The C_Si-Hᵢ associate in Si (elemental silicon) (charge +1, C3v symmetry, local vibrational mode: the highest of 4, mainly a stretch of C-H) was studied in r²SCAN, where its isotope shift of the harmonic wavenumber (D in place of the defect's H) equals -705.4 cm-1, its harmonic H/D wavenumber ratio (D in place of the defect's H) equals 1.361 and its isotope shift of the harmonic wavenumber (¹³C in place of ¹²C at the defect's C) equals -7.8 cm-1.
Within rev-vdW-DF2//r²SCAN+rVV10, the reaction H* + Br* → HBr(g) (recombinative desorption) at neighbouring atoms of two dimers in one row (Si-H and Ge-Br) on 2×1-reconstructed Si(001), otherwise H-terminated (periodic surface cell, 2.36 nm²) (remark: not checked against measurements) is found to have a reaction energy (to the separated products) of 2.77 eV.
F⁻-induced rupture of the Si–Si bond in the model silicon cluster SiH₂(SiH₃)-SiH₃ in water with NH₄⁺ present (associative mechanism, 3 additional explicit waters, preformed etchant complex at 1 mol/L) was studied in LC-ωPBE-D3(BJ)/SMD//B3LYP-D4 (remark: this method missed its lab check), where its Gibbs energy of the reactant complex relative to the separated reactants (25 °C) equals 28.8 kJ/mol, its Gibbs energy of the first transition state relative to the separated reactants (Si-F forms, 25 °C) equals 67.6 kJ/mol, its Gibbs energy of the first intermediate relative to the separated reactants (adduct, 25 °C) equals 64.7 kJ/mol, its Gibbs energy of the second intermediate relative to the separated reactants (with the bond broken and a new group on the center, 25 °C) equals 119.9 kJ/mol, its Gibbs energy of the third transition state relative to the separated reactants (Si-O forms and 2 H transfers, 25 °C) equals 125.2 kJ/mol and its Gibbs energy of the product complex relative to the separated reactants (25 °C) equals -11.4 kJ/mol.
the formation of the Ta(O)H⁺/H⁻ ion pair in electron collisions with free Ta(O)H₂ molecules was studied in r²SCAN-D4//ωB97X-D3(BJ) (remark: not checked against measurements; a ground state's spin is unsure), where its thermochemical threshold energy at 0 K equals 10.38 eV.
Within r²SCAN, a Ga atom (bonded to 4 O; 3.17 Å from the defect) at interstitial H (charge -1; as H on metal; nearest metals Zn at 1.6 Å, In at 1.8 Å, Zn at 3.0 Å, Ga at 3.2 Å and In at 3.3 Å) in amorphous InGaZnO₄ generated with a cooling rate of 270 K/ps (remark: not checked against measurements; a learned potential made the glass; usually not the lowest form at this charge; includes a lasting rearrangement of the glass; without the cell's charged background, about 0.2 eV higher per unit of positive charge; with the core hole its sign may differ) is found to have an initial-state Ga 1s binding-energy shift (relative to its element's mean in the defect-free film) of -0.33 eV and an initial-state Ga 1s binding-energy shift (relative to the same atom without the defect) of -0.15 eV.
MoCl5 adsorbed on a full inhibitor layer of 3-hexyne (bound by hexyne → C6H9* + ½ H2; 3.3 per nm²), less one molecule per cell, on bare Mo(110) (1.54 nm² cell) was studied in transition-state theory on optB88-vdW//r²SCAN+rVV10 (remark: not checked against measurements; with estimated vibrations), where its Arrhenius activation energy of molecular desorption (400 °C) equals 4.32 eV, its log10 of the rate constant of molecular desorption in s⁻¹ (250 °C) equals -23.6, its log10 of the rate constant of molecular desorption in s⁻¹ (400 °C) equals -14.3 and its log10 of the rate constant of molecular desorption in s⁻¹ (550 °C) equals -8.4.
Within PBE0-D3(BJ), gaseous GaH3(OH2) is found to have a dipole moment of 3.58 D, a HOMO energy of -7.80 eV, a theoretical HOMO-LUMO gap of 6.73 eV, a zero-point energy of 117.8 kJ/mol, a standard entropy at 298 K of 297 J/(mol K) and a harmonic wavenumber of the strongest infrared band of 760 cm-1.
Within ωB97M-V/SMD//B3LYP-D4 with no outer waters, the aqueous conversion of [Fe(C3H7NO2)(OH)(H2O)4]²⁺ (octahedral, sextet, ligand bound by 1 carboxyl O, protonated at amine N) to [Fe(C3H7NO2)(OH)(H2O)3]²⁺ (octahedral, sextet, ligand bound by 2 carboxyl O, protonated at amine N) (balanced by liquid water; ligand, in any protonation state: L-alaninate) (remark: not checked against measurements) is found to have a standard Gibbs energy change at 25 °C of 6.6 kJ/mol.
Within transition-state theory on HSE06-D3(BJ)//r²SCAN+rVV10, the reaction Hf-O-H* + InMe3 → Hf-O-InMe2* + CH4 (next cycle's ligand exchange; following O-H* + HfCl4 → O-HfCl3* + HCl and then O-HfCl3* + H2O → O-HfCl2(OH)* + HCl and then O-HfCl2(OH)* + H2O → O-HfCl(OH)2* + HCl and then O-HfCl(OH)2* + H2O → O-Hf(OH)3* + HCl; the grafted Hf is bonded to one O and one OH of the surface) on SiO₂(101) surface (α-cristobalite) bearing 4.9 OH/nm² as single silanols (periodic surface cell, 1.63 nm²) (remark: r2SCAN+rVV10 missed its lab check on barriers) is found to have a log10 of the rate of crossing the barrier in s⁻¹ (from the gas at 1 Torr, per free site, 100 °C) of 2.4, a log10 of the rate of crossing the barrier in s⁻¹ (from the gas at 1 Torr, per free site, 200 °C) of 1.7, a log10 of the rate of crossing the barrier in s⁻¹ (from the gas at 1 Torr, per free site, 300 °C) of 1.3, a log10 of the rate of crossing the barrier in s⁻¹ (from the gas at 1 Torr, per free site, 400 °C) of 1.0, a log10 of the rate constant of crossing the barrier in s⁻¹ (from the adsorbed state, 100 °C) of 4.2 and a log10 of the rate constant of crossing the barrier in s⁻¹ (from the adsorbed state, 200 °C) of 5.9.
Within harmonic transition-state theory on RPBE//rev-vdW-DF2, the surface reaction AlH(CH₃)₂Cl* + RuCl(CO)₃* ⟶ Al(CH₃)₂Cl* + RuHCl(CO)₃* on the Al-terminated RuAl(100) slab (remark: no saddle, as the path falls straight to the products) is found to have a log10 of the forward rate constant in s⁻¹ (200 °C, per site at unit coverages) of 0.8, a log10 of the forward rate constant in s⁻¹ (300 °C, per site at unit coverages) of 3.0, a log10 of the forward rate constant in s⁻¹ (400 °C, per site at unit coverages) of 4.5 and a log10 of the backward rate constant in s⁻¹ (300 °C, per site at unit coverages) of 3.0.
An Arᵢ center in ZnO (zinc(II) oxide) was studied in DD-RSH-CAM (remark: a lower state may be missing; the carriers may be the host's own; this method missed its lab check), where its highest stable charge equals 1 e and its lowest stable charge equals 0.00 e.
Within RPBE-D3//r²SCAN+rVV10, NH₂/m-ZrO₂(1̄11) (clean surface) (not dissociated, surface concentration 0.75E14 cm-2) (remark: not checked against measurements) is found to have an adsorption energy (negative if bound) of -1.08 eV.
solid Fe(C7H7O)2 (C7H7O has SMILES CC([O-])=C1C=CC=C1) (molecular solid, P21/c, 4 f.u. per primitive cell) was studied in rev-vdW-DF2 (remark: this method missed its lab check on differences between like compounds; this functional's sublimation energies depend on the pseudopotentials), where its static sublimation energy (no vibrations) equals 132.1 kJ/mol, its sublimation enthalpy at 298 K equals 125.6 kJ/mol, its energy to separate the crystal into unrelaxed molecules equals 148.9 kJ/mol and its energy change of a free molecule on relaxing from its shape in the crystal equals -16.8 kJ/mol.
the loss of one H atom from adsorbed CCHCHCHCHO to the Ni(111) surface, leaving CCHCHCHCO* and H* was studied in rev-vdW-DF2, where its C-H distance in the transition state (breaking bond) equals 1.70 Å, its magnitude of the transition state's imaginary frequency (rigid slab) equals 781 cm-1, its net Bader charge on the adsorbate in the transition state equals -0.98 e and its zero-point correction to the forward barrier equals -0.16 eV.
Within HSE06, Ni₄B₃ (C2/c) (r²SCAN meta-GGA geometry, axes labelled c, a, b from longest to shortest) is found to have a mean Fermi velocity of 4.42 ×10⁵ m/s.
Within RPBE ΔSCF on r²SCAN+rVV10 geometries, a surface Co atom (bonded to 2 H and 9 Co; 0.1 Å above the adsorbate-free surface's top heavy atom) beside reacted CoCp2 (split into C10H8Co (on Co) and 2 × H (on Co)) on uncovered (0001) face of cobalt (adsorption density 1.19 nm⁻²) (remark: its lab check passed, but had no case like this; other products may be lower; about the mean of a spin-split line) is found to have a core-level Co 2p3/2 binding-energy shift (relative to the substrate's own line) of -0.12 eV.